Computed values

## amorphous HfO2 with 6.7 OH per nm², reaction Hf(NMe2)4 → HfC8H24N4(H)* (in which the surface's O-H bond parts, with what it took from the surface in brackets; Hf(NMe2)4 = tetrakis(dimethylamido)hafnium) at a full inhibitor layer of (diethylamino)trimethylsilane (bound by SiMe3(NEt2) + H* → SiC3H9* + C4H11N; 2.5 per nm²), 1.19 nm² cell
optB88-vdW//r²SCAN+rVV10 results
remark: not checked against measurements; one patch of a glass that a learned potential made
ΔE_TS (vs. separated reactants): -0.76 eV
activation barrier from the adsorbed state: 0.39 eV
ΔE‡ shift of the TS level by the inhibitor (inhibited − uninhibited, best site on each): 1.52 eV

## amorphous InGaZnO4 of low density (5.53 g/cm³), O atom (bonded to 1 In and 2 Ga at 1.85 to 2.16 Å), defect-free, quenched sample 2
r²SCAN with semicore states results
remark: such values missed their lab check; a learned potential made the glass
electric quadrupole coupling constant C_Q of the O-17 nucleus: 4.17 MHz

## an isolated pair of neutral Ni and Zr atoms, lowest electronic state found, head-on collision, by centre-of-mass energy
scalar-relativistic CCSD(T) results
remark: not checked against measurements; less sure, as one determinant describes the pair poorly
classical turning point at 100 eV: 1.006 Å

## Si(nPr)Cl3 adsorbed on Si(100)-(2×1), with one OH and one H on each dimer, and every OH on the same side of the row, coverage 0.85 × 10¹⁴ cm⁻², molecular state
r²SCAN+rVV10 results
closest H···Cl hydrogen-bonding contact, surface O-H as donor: 2.57 Å
largest change in silicon-chlorine bond length on adsorption: 0.011 Å